1. gaseous GeHCl2⁺, singlet, cation of: dichlorogermyl radical: ωB97X-D3(BJ) zero-point energy EZP 0.290 eV
2. SiH2I2 over Ir(111) partly covered by a (2×2) O adlayer of one-quarter monolayer in fcc threefold hollows, coverage 0.98 per nm², reacted: split into SiHI (on Ir and O), OH (with O from the surface, unbound) and I (on Ir), 1 Si-H and 1 I-Si bonds opened: r2SCAN+rVV10 (remark: not checked against measurements; other products may be lower) energy change on reactive adsorption of the gas-phase molecule (negative if exothermic) -4.51 eV
3. bare Ge(100) in the p(2×2) buckled-dimer reconstruction, C atom (in C6H18HfN3; bonded to 3 H and N; one of 6 alike) of the adsorbed product of the step Hf(NMe2)4 → Hf(NMe2)3* + NMe2*, adsorbed at an areal density of 0.78/nm²: r2SCAN+rVV10 (remark: the product may have lower forms) distance from C to its nearest bonded H neighbour 1.09 angstrom, C-H bond length (max) 1.11 angstrom, internuclear distance of the carbon-nitrogen bond 1.45 angstrom, perpendicular height above the outermost heavy atom of the adsorbate-free substrate 1.6 angstrom
4. the reaction CN* → C* + N* on Al/Rh-terminated RhAl(110): rev-vdW-DF2 breaking C-N bond distance at the TS 2.05 angstrom, transition-state imaginary-mode wavenumber with immobile slab atoms, sign dropped 378 cm^-1, net Bader charge on the adsorbate in the activated complex -1.96 e, ZPE(TS) − ZPE(reactant state) -0.06 eV
5. a single Cu adatom on two layers of pseudomorphic Ni on Cu(111): transition-state theory on PBEsol (remark: not checked against measurements; the added element's arrangement is assumed; only a scale, as the barrier is under 3 kT) hopping rate per path in the easiest direction at 25 °C 1.3e+11 s⁻¹, hopping rate per path in the easiest direction at 100 °C 2.3e+11 s⁻¹, hopping rate per path in the easiest direction at 250 °C 4.3e+11 s⁻¹, hopping rate per path in the easiest direction at 400 °C 6.1e+11 s⁻¹
6. gas-phase silylation MoO2(acac)2 + SiH4 → MoO2(SiH3)(acac) + Hacac, Hacac: acetylacetone (enol), acac: acetylacetonate: ωB97X-D3(BJ) (ωB97X-V for some structures) entropy of activation at 298 K and 1 bar (singlet pathway, from separated reactants) -139.2 J/(mol K), ΔZPVE from the separated reactants to the singlet TS -2.1 kJ/mol
7. amorphous InGaZnO_x (In/Ga/Zn molar ratio 1/3/2), O atom (bonded to 1 In and 2 Ga at 1.89 to 2.16 Å), quenched sample no. 1, free of defects: HSE06 on r2SCAN geometries (remark: such values missed their lab check; a learned potential made the glass) NQCC C_Q for ¹⁷O 4.73 MHz
8. bare (110) face of GaAs, C atom (in CH3; bonded to 3 H, and to Ga of the surface) of reacted GaMe3 (split into C2H6Ga (on As) and CH3 (on Ga)), adsorbed at an areal density of 0.74/nm²: PBEsol ΔSCF on r2SCAN+rVV10 geometries (remark: its lab check passed, but had no case like this; other products may be lower) C 1s XPS binding energy referred to the vacuum level of the surface before adsorption and calibrated to a single measured peak 288.11 eV
9. α-Al2O3 [R-3c], copper-for-aluminum substitution (Cu_Al), charge -1, spin 1/2, about C1 symmetry, nucleus: O with 3 Al at 1.80 to 1.91 Å and 1 Cu at 2.16 Å, 2.16 Å from the atom with the most spin: HSE06 hybrid DFT PAW-sphere p spin population of the atom 0.016 electrons
10. reaction MoO2Cl2(g) + 3/2 HCHO(g) → Mo(s) + 3/2 CO2(g) + 2 HCl(g) + 1/2 H2O(g): rev-vdW-DF2 (remark: this method missed its lab check, putting depositions too far uphill) electronic energy change of the reaction, ΔE -0.03 eV, ΔG_rxn (200 °C, each gas at 1 bar) -0.84 eV, ΔG_rxn (300 °C, each gas at 1 bar) -1.00 eV, ΔG_rxn (400 °C, each gas at 1 bar) -1.16 eV
11. the gas-phase reaction HF + cyclo[OSiH2OSiH2] → HOSiH2OSiH2F, second reactant: a molecular model of a siloxane ring of two Si; surface modeled: silica: ωB97M-V//ωB97X-D3(BJ) (remark: not checked against measurements) ΔH_rxn at 298 K -165.6 kJ/mol, Gibbs free energy of reaction at 100 °C and 1 bar -129.5 kJ/mol, Gibbs free energy of reaction at 200 °C and 1 bar -118.8 kJ/mol, Gibbs free energy of reaction at 300 °C and 1 bar -107.9 kJ/mol, Gibbs free energy of reaction at 400 °C and 1 bar -96.9 kJ/mol
12. transition state in the aqueous cleavage of the Sn-O bond of Sn(OH)3-OZn(OH)(H2O)2 (a cluster model of an oxide of In, Ga, Zn or Sn, such as IGZO or ITO) by water, 3 further explicit waters, in pure water, hydrolysis; at this point: Sn-O breaks: ωB97M-V/SMD//B3LYP-D4 WBI(Sn–O_leaving) 0.04, partial charge on the central Sn from IAO population analysis 1.96 e, IAO-derived partial atomic charge on the O being displaced -0.85 e